Computed values

According to r²SCAN on HSE06 geometries, a lithium atom occupying an aluminum lattice site (Li_Al) in AlN (aluminum nitride) (charge 0, spin 1, about Cs symmetry, nucleus: Li with 4 N at 1.90 to 2.29 Å, part of the defect, 2.2 Å from the atom with the most spin) has an isotropic HFCC of ⁷Li of -10.1 MHz, a dipolar HFCC A_dip of ⁷Li (A∥ = A_iso + 2A_dip) of -1.23 MHz, a ⁷Li quadrupolar coupling constant CQ of 0.40 MHz and a local spin population from Voronoi analysis of 0.055 electrons.